We ran GFN1-xTB (tight binding) on cubic ordered BeSe0.75S0.25 (P-43m) (-2% equibiaxial strain in (111)) and found that its volume is 15.8 Å³ per atom.
We ran DFT-LDA on monoclinic PtNi3GeSi3 (Pm) and found that its lattice constant a is 5.236 Å, its lattice constant b is 3.414 Å, its lattice constant c is 5.696 Å, its density is 8.612 g/cm³, its mean distance to the nearest neighbour is 2.301 Å and its β of the conventional cell is 90.38 °.
We ran GGA-PBEsol on orthorhombic Ta2O5 (Pmmn) (+0.75% [001] uniaxial strain) and found that its longest distance from Ta to its first shell of neighbours is 2.191 Å and its mean transverse strain is -0.144 %.
When orthorhombic SrPbSbI (Pmm2) (at the lattice parameters of SrPbAsI) is calculated with PBE+D3(BJ), the hole mass (harmonic mean over directions) is 0.658 m_e.